Computed values

compound, space group, functional, result
RbNdS2, R-3m, r²SCAN+rVV10 and r²SCAN, electron polaron coupling constant α 2.09; electron polaron binding energy 73 meV; polaronic electron mass 0.86 m_e; Frohlich coupling strength for holes 2.54; E_bind of the hole polaron 88 meV; hole polaron effective mass 1.5 m_e
Bi2O2(SeO4), Ccce, r2SCAN meta-GGA, electron polaron coupling constant α 2.28; electron polaron binding energy 111 meV; polaronic electron mass 0.83 m_e; mean longitudinal optical phonon energy 48 meV